α-HAlO2, (0 1 0) face, 4.3 Å film
functional: HSE06@PBE
ionization energy: 9.88 eV

trigonal Ga2TeSe in P3m1, two-dimensional structure, 2 layers
functional: DFT-LDA
remark: doubtful
ionization energy: 5.46 eV

Sb2Te3 in R-3m, sheet, 3 layers
functional: PBE+D3(BJ)
ionization energy: 4.54 eV

monoclinic lanthanum orthotantalate (LaTaO4) in P2/c, (0 1 0) face, 11.3 Å film
functional: DFT (PBEsol)
ionization energy: 6.83 eV

Pb3SeTe2 in I4/mmm, (110) surface, 6.3 Å film
functional: DFT (PBEsol)
ionization energy: 4.39 eV

wurtzite InAs in P63mc, (10-10) surface, 11.2 Å film
functional: DFT (PBEsol)
ionization energy: 4.88 eV
measured: InAs (F-43m): ionisation energy = 5.42 eV

orthorhombic CsCuO in Cmcm, (1 0 0) face, 11.8 Å film
functional: DFT (PBEsol)
ionization energy: 2.25 eV

LiZnN, (110) film, about 10 Å thick
functional: HSE06@PBE
ionization energy: 4.65 eV